Simulation summary

- tetragonal Sc2TiZnC (space group P4/mmm): LDA density of states within about 0.2 eV of the Fermi energy 0.843 states/eV per atom